{"compound": "Ge(111), with one F on each top Ge atom", "system": "etch step (*Ge)2GeF2 + HCl(g) → (*Ge)GeClF2 + *GeH (HCl breaking the Ge-Ge back bond; once the site has reacted with 1 F2), 1.25 nm² cell", "method": "rev-vdW-DF2//r²SCAN+rVV10", "remark": "r2SCAN+rVV10 missed its lab check on barriers; an adsorbed atom starts beneath the surface; other bonds change too", "activation barrier (from the adsorbed state) [eV]": 0.85, "transition-state energy (relative to the separated reactants) [eV]": 0.65, "reverse barrier [eV]": 0.59, "overall barrier (largest rise from any state to a later one) [eV]": 0.85}
{"compound": "amorphous SiO2 surface bearing 4.1 OH per square nanometre", "system": "etch step (*O)2Si(OH)2 + HF(g) + H2O(g) → (*O)SiF(OH)2 + *OH + H2O(g) (HF breaking the Si-O back bond, with H2O as the proton's relay), 1.45 nm² cell, Si site starting with 1.60, 1.63, 1.64 and 1.64 Å bonds to O", "method": "RPBE//r²SCAN+rVV10", "remark": "r2SCAN+rVV10 missed its lab check on barriers; one patch of a glass that a learned potential made; one site of one small amorphous model; the surface is metastable, as it has a lower form", "activation barrier (from the adsorbed state) [eV]": 1.48, "transition-state energy (relative to the separated reactants) [eV]": 0.63, "reverse barrier (from the adsorbed products) [eV]": 1.06}
{"compound": "β-Si3N4(0001) with 6.0 NH2 and 6.0 NH per nm²", "system": "etch step (*N)2SiF2 + HF(g) + HF(g) → (*N)SiF3 + *NH + HF(g) (HF breaking the Si-N back bond, with a second HF as the proton's relay; once the site has reacted with 1 HF; the site also has a dative bond to *NH2), 1.50 nm² cell", "method": "r²SCAN+rVV10", "remark": "this method missed its lab check on barriers; a barrierless path may exist; a higher saddle may lie on the way; a lower path may exist; the saddle covers only a later part of the step", "activation barrier (from the adsorbed state) [eV]": 1.17, "transition-state energy (relative to the separated reactants) [eV]": -0.54}
{"compound": "H-terminated Si(100)-(2×1) with one H per dimer atom", "system": "reaction Si-H* + SiH3Me → Si-SiH2Me* + H2 (ligand exchange on a hydrogen-ended surface), 1.18 nm² surface cell", "method": "HSE06-D3(BJ)//r²SCAN+rVV10 with a ωB97M-V cluster correction", "remark": "not checked against measurements; a lower path may exist", "activation barrier (from the adsorbed state) [eV]": 2.74, "transition-state energy (relative to the separated reactants) [eV]": 2.42, "overall barrier (largest rise from any state to a later one, desorption included) [eV]": 2.74}